DFT results

HfZrTi2Te8 [P2/m]; GAM; density of states within about 0.4 eV of the Fermi level 0.466 states/eV per atom
Pb2Ag2Bi2Se3S3 [Pm]; r2SCAN; density 7.249 g/cm³; mean distance to the nearest neighbour 2.728 Å; lattice constant a 8.674 Å; lattice constant b 4.086 Å; lattice constant c 9.092 Å; β of the conventional cell 101.0 °
rhombohedral CAl₄Br₆O [R3m], fixed CAl₄Cl₆O cell; r2SCAN+D3(BJ); hole mass (harmonic mean over directions) 1.153 m_e
Hf2Fe7 [C2/m], +1.12% shear strain between [100] and [010]; r2SCAN; net magnetic moment 1.73 μB/atom